Calculated properties

V_N defect in the interface region of Si3N4 on Si(111), z = 2.9 Å into a-Si3N4 (z = 0 at interface 2), bonding neighbors: 3 Si; HISS (remark: one site in one model; a metastable level in HSE06; the same calculation in HSE06 missed its lab check); (+1/0) charge transition level above the Si VBM 1.38 eV
C occupying a lattice site of Si with additional H near the interface between a film of SiO2 and its Si(001) substrate, z = 3.8 Å into Si, with z = 0 at interface 1; HISS (remark: one site in one model; the same calculation in HSE06 missed its lab check); (0/-1) charge transition level above the Si VBM 1.32 eV
interstitial H near the interface of HfO2/SiO2 on Si(001), 0.2 Å into the Si from interface 1, the upper (001) face of Si against SiO2, bonded to 2 Si at charge +1, bonded to 1 Si at charge -1; hybrid DFT (HSE06) (remark: one site in one model; this method missed its lab check); (0/-1) charge transition level above the Si VBM 0.93 eV; E_C − E_t (0/-1, Si) 0.20 eV; (0/-1) charge transition level above the VBM of amorphous SiO2 4.88 eV; depth of the (0/-1) defect level below the conduction band edge of amorphous SiO2 2.59 eV; (0/-1) charge transition level above the VBM of amorphous HfO2 4.13 eV; depth of the (0/-1) defect level below the conduction band edge of amorphous HfO2 1.43 eV
H interstitial close to the Si(001)/Si4O5N2 interface, 5.5 Å deep in the Si from interface 1, bonds to 2 Si at charge +1 vs. 1 Si at charge -1; hybrid DFT (HSE06) (remark: one site in one model; a metastable level; this method missed its lab check); (+1/0) charge transition level above the Si VBM 0.90 eV; E_C − E_t (+1/0, Si) 0.22 eV; (+1/0) charge transition level above the VBM of amorphous Si4O5N2 3.41 eV; depth of the (+1/0) defect level below the conduction band edge of amorphous Si4O5N2 2.59 eV
V_O defect in the interface region of HfO2 on Si(001), 0.3 Å into the amorphous HfO2 from interface 1, the upper (001) face of Si against HfO2; hybrid DFT (HSE06) (remark: one site in one model; one charge is only metastable; the defect moves or rebonds away from this site; a nearby site is lower; this method missed its lab check); (+1/0) charge transition level above the Si VBM -0.54 eV